Calculated properties

Formula; Space group; Case; Functional; Remark; Result
Ag2ZnCl4; I-4, No. 82; neutral Ag vacancy (site 1 of 2), 35-atom simulation cell; GFN1-xTB (tight binding); -; "calculated largest energy gap near the Fermi level 3.409 eV; calculated occupied-unoccupied gap 0.000 eV"
(110) TaCu5 surface; P4/mmm, No. 123; film 7.7 angstroms in thickness; DFT-LDA; -; work function φ 4.64 eV
ZrTiTe3; P21/m, No. 11; -; DFT (PBEsol); without LO-TO splitting; top zone-centre optical mode 276 1/cm
ScOsGe; P-62m, No. 189; -; DFT (PBEsol); -; mean density of states in a window of roughly ±0.2 eV centred on EF 0.287 states/eV per atom
Ge9C; R3m, No. 160; -; PET-OMAD-S (machine-learned potential); without LO-TO splitting; top zone-centre optical mode 610 1/cm
Ag8SbAsP; C2, No. 5; -; DFT (PBEsol); doubtful: the cell and its end members may not have kept one structure; ΔE_mix vs. C2/m Ag8SbP2 and C2/m Ag8SbAs2 2.970 meV per atom
Ag3Cu2Al3; R3m; -; EAM (force field); -; cell volume per atom 15.8 Å^3/atom
Mo2STe3; P3m1; -; HSE06 hybrid DFT; -; calculated occupied-unoccupied gap 0.046 eV
SrIrZn2; R3m; La substituting for Sr, 1 in 8; vdW-DF-C09; doubtful; mean density of states in a window of roughly ±0.4 eV centred on EF 0.457 states/eV per atom
Cd4SSe2Te; I-42m, No. 121; substitutional Br on the Se site, 1 of 8 replaced; HSE06 hybrid DFT; doubtful: it includes the strain energy of another functional's geometry; ΔE_sub 0.96 eV
NiI3; P321, No. 150; -; DFT (PBEsol); -; magnetization M 0.06 Bohr magnetons per atom
Cd5HgTe6; P31m; -; PET-OMAD-S (machine-learned potential); -; "GH 12.64 GPa; isotropic Young's modulus in the Voigt–Reuss–Hill (VRH) scheme 34.33 GPa; Γ-point frequency of the computational cell's topmost phonon branch 153.9 1/cm; ΔE_mix vs. P63mc HgTe and P63mc CdTe 1.715 meV per atom; Poisson's ratio (Hill) 0.358; longitudinal sound velocity vl (polycrystalline) 3.044 km/s"
LaPdSi; P63/mmc; (11-20) surface, 6.3 Å film; HSE06 hybrid DFT; -; mean density of states in a window of roughly ±0.2 eV centred on EF 0.680 states/eV per atom
(11-20) TiNbMo2N4 surface; P-6m2, No. 187; film 7.1 angstroms in thickness; r2SCAN meta-GGA; -; mean density of states in a window of roughly ±0.2 eV centred on EF 0.510 states/eV per atom
VMn3Te8; R-3m; -; HISS; -; magnetization M 0.88 Bohr magnetons per atom
MnCo3Al4; P4/mmm, No. 123; -; DFT (PBEsol); -; "polycrystalline shear wave velocity 4.299 km/s; elastic Debye temperature θD 627.8 K"
AlB2-type niobium diboride; P6/mmm, No. 191; substitutional Br on the B site, 1 of 16 replaced; PBEsol+DMFT; -; "largest screened d-shell local moment in the paramagnetic phase 0.110 μB; highest instantaneous on-site magnetic moment of the d electrons 1.698 μB"
(100) ordered ZnS0.8Te0.2 surface; I-4, No. 82; film 13.0 angstroms in thickness; r2SCAN meta-GGA; -; calculated Eg 2.05 eV
Ni4AuAgIn6; P2/m; neutral Au-on-In antisite (next to 1 Ag, 1 Au, 3 In and 4 Ni), 36-atom cell; BEEF-vdW; -; mean density of states in a window of roughly ±0.4 eV centred on EF 0.489 states/eV per atom
CaTi2InGa3; Fmm2; -; DFT (PBEsol); -; ΔEf -0.42 eV atom⁻¹
(10-10) Cs2SrMnBr6 surface; P-3m1, No. 164; film 6.7 angstroms in thickness; HISS; -; maximum local spin moment 4.708 μB
(100) SrMgSi surface; Pnma, No. 62; film 11.6 angstroms in thickness; DFT-LDA; -; work function φ 4.28 eV
VCrB2; Amm2, No. 38; substitutional W on the vanadium site, 1 of 7 replaced; PET-OMat-S (machine-learned potential); -; ΔE_sub 1.04 eV
Ag5Cu; -; (010) slab, approximately 8 Å in thickness, {11-20}-oriented in the parent hexagonal frame, cadmium in place of the outermost silver; HSE06 hybrid DFT; -; mean density of states in a window of roughly ±0.2 eV centred on EF 0.255 states/eV per atom